First-principles data

compound & space group & system & functional & remark & result \\
\hline
reaction Mo(N(CH3)2)4(NH2)* → Mo(HN(CH3)2)(N(CH3)2)3(NH)* on Mo/N-terminated β-Mo2N(001) & - & - & RPBE//rev-vdW-DF2 & - & activation energy from the adsorbed reactant 1.28 eV \\
gaseous CFClBrI & - & name: bromochlorofluoroiodomethane & CCSD(T)//ωB97X-D3(BJ) & - & vertical ionization potential 9.93 eV; IE_ad 9.79 eV \\
dissociative electron attachment to gas-phase Si(OH)$_{4}$ forming OH⁻ and Si(OH)$_{3}$ & - & - & r²SCAN-D4//ωB97X-D3(BJ) & not checked against measurements & 0 K thermochemical limit for the reaction 3.99 eV \\
Ge(100)-(2×1), with one F on each dimer atom & - & etch step F2(g) → F (on a further Ge and a further Ge) + F (on the site's neighbour Ge), with the surface's Ge-Ge parted (the first reaction of F2 near the Ge-Ge dimer bond of (*Ge)2(*GeF)GeF), 1.28 nm² cell & HSE06-D3(BJ)//r²SCAN+rVV10 & not checked against measurements & binding energy of the reactant to the surface (negative if bound) -0.05 eV; product energy minus the sum of the isolated reactant energies -5.28 eV \\
RhBr(CO)⁺ → CO⁺ + RhBr (gas phase) & - & - & ωB97M-V//ωB97X-D3(BJ) & not checked against measurements & fragmentation energy at 0 K 6.91 eV \\
wolfram & Pm-3n, cubic & diffusion of interstitial cobalt & RPBE on r²SCAN geometries & not checked against measurements; activation energies built on it missed their lab check & 3D migration barrier 0.55 eV \\
pair of neutral C and Sr atoms in vacuum & - & minimum-energy electronic state among those found & scalar-relativistic r²SCAN & - & ε$_{HOMO}$(R = 0.125 Å) -4.11 eV; ε$_{HOMO}$(R = 0.15 Å) -4.09 eV; ε$_{HOMO}$(R = 0.2 Å) -4.07 eV; ε$_{HOMO}$(R = 0.25 Å) -4.00 eV; ε$_{HOMO}$(R = 0.3 Å) -3.79 eV; ε$_{HOMO}$(R = 0.35 Å) -3.84 eV \\
the gas-phase reaction SbI3 + HF → SbFI2 + HI & - & - & ωB97M(2)//PBE0-D3(BJ) & not checked against measurements & heat of reaction at 298 K (ΔH, negative if exothermic) 39.6 kJ mol⁻¹ \\
Si(111) with each topmost Si atom capped by a single CH$_{3}$ group & - & band of the Si-C stretch of CH3 bonded to Si (mixed with the motion of the slab's own bonds; 9 modes per cell), 1.2 nm² surface cell & rev-vdW-DF2 & - & ω$_{harm}$ (intensity-weighted mean) 659 cm-1 \\
fragmentation of an isolated Fe(CO)$_{4}$(NH$_{3}$) molecule into Fe(CO)$_{4}$⁻ and NH$_{3}$ upon electron attachment & - & - & r²SCAN-D4//ωB97X-D3(BJ) & not checked against measurements; the double hybrid and the other functionals disagree & 0 K thermochemical limit for the reaction -1.45 eV \\
bromellite (beryllium monoxide) & - & P$_\text{O}$ center, defects of charge -1 at 1×10²⁰ cm⁻³, no scattering by free electrons or holes, mean over crystal directions & r²SCAN + T-matrix and Boltzmann transport & this method missed its lab check on dopants that give free carriers; the defect's scattering is probably a little low; the change in the bonds probably reaches beyond the atoms calculated & κ$_{L}$ (300 K, defect IFC perturbation only) 195 W/(m K) \\
gaseous RuHCl & - & name: chlorohydridoruthenium & ωB97X-D3(BJ) & a ground state's spin is unsure & harmonic vibrational frequency of mode 1 of 3 (ascending order) 257 cm-1; harmonic vibrational frequency of mode 2 of 3 (ascending order) 386 cm-1; harmonic vibrational frequency of mode 3 of 3 (ascending order) 1856 cm-1 \\